{"formula": "Al2BP2As", "sg": "I-4m2", "xc": "PET-OMAD-S+D3(BJ) (machine-learned potential)", "remark": "without LO-TO splitting", "top optical phonon [cm⁻¹]": 639}
{"formula": "NiPS", "sg": "Pca2_1", "case": "neutral S-on-P antisite, 24-site supercell, all Δμ = 0 relative to the elemental phases", "xc": "optB88-vdW", "remark": "doubtful: it includes the strain energy of another functional's geometry", "defect formation energy [eV]": 0.0}
{"formula": "MgRh4Ge6", "sg": "I-42m", "xc": "GGA-PBEsol", "remark": "without LO-TO splitting", "top optical phonon [cm⁻¹]": 301}
{"formula": "HfZrN2", "sg": "P-6m2", "xc": "HSE", "density of states within about 0.4 eV of the Fermi level [states/eV per atom]": 0.204}
{"formula": "La2CoGe2", "sg": "C2/m", "xc": "r²SCAN", "lattice constant a [Å]": 11.23, "lattice constant b [Å]": 4.200, "lattice constant c [Å]": 11.12}
{"formula": "Ti2Rh", "sg": "I4/mmm", "xc": "PBEsol+SOC", "density of states within about 0.4 eV of the Fermi level [states/eV per atom]": 0.668}
{"formula": "Co2Ni2IrAl5", "sg": "C2/m", "xc": "WC", "remark": "doubtful: it includes the strain energy of another functional's geometry", "energy of formation [eV per atom]": -0.7}
{"formula": "CoNiIn12", "sg": "I4/mmm", "xc": "r²SCAN", "energy of formation [eV per atom]": 0.0}
{"formula": "BeZn3Se4", "sg": "I-42m", "case": "(100) surface, 13.8 Å film", "xc": "HSEsol", "calculated band gap [eV]": 1.8}
{"formula": "Pt3Cu2Al10", "sg": "C2/m", "case": "neutral Pt-on-Al antisite (site 1 of 5), calculated in a cell of 45 atoms", "xc": "r²SCAN", "density of states within about 0.4 eV of the Fermi level [states/eV per atom]": 0.355}
{"formula": "SnTaNbO6", "sg": "Cm", "case": "(010)-oriented surface, 5.8 Å thin film", "xc": "GGA-PBEsol", "electron affinity [eV]": 4.1}
{"formula": "YScCuS2Te2O14", "sg": "P1", "xc": "GGA-PBEsol", "net moment [μB per atom]": 0.0}